Simulation summary

The (110) surface of PdNiSb (F-43m) (10.4 Å film) was studied in TM, where its workfunction equals 4.72 eV. Within r2SCAN, a neutral Ga-on-Te antisite in a sheet of Ga2TeSe (32-atom cell) (remark: doubtful) is found to have a conduction band minimum below the vacuum level of 4.81 eV. Within LC-ωPBE, Bi substituting for Se (site 4 of 4) in MgZn2Se2Te (P3m1) (1 in 12) (remark: doubtful: the run may have ended in a false, metastable or unconverged electronic or spin state) is found to have a calculated widest band gap in the vicinity of the Fermi level of 2.449 eV, a calculated energy separation between the highest filled and lowest empty states of 0.000 eV, a cell spin magnetic moment of 0.000 μB and a maximum site-projected spin moment of 0.000 μB. Within vdW-DF2, the Co(Al)^{×} defect (12-fold site) in TiCo2Al5 (I4/mmm) (relative to the pure elements, supercell of 32 atoms) (remark: doubtful: it includes the strain energy of another functional's geometry) is found to have a formation energy E_f of 0.33 eV. The (001) surface of MgV4S8 (F-43m) (4.9 Å film) was studied in HSE06 (remark: doubtful: the cells may be in different spin or electronic states, so their differences needn't come from the stated change), where its ionization potential (IP) equals 6.35 eV. Zr3InC (Pm-3m) was studied in r2SCAN+SOC, where its formation energy equals -0.68 eV atom⁻¹. Within rev-vdW-DF2, a neutral Al interstitial in In3AlAsSb3 (C2) (48-atom cell) is found to have a calculated energy separation between the highest filled and lowest empty states of 0.000 eV. The (110) surface of CoPtSi (F-43m) (3.9 Å film) was studied in r2SCAN, where its N(E) within ~0.2 eV of E_F equals 0.408 states/eV per atom, its spin polarization near the Fermi level equals -7.35 % and its maximum site-projected spin moment equals 1.560 μB.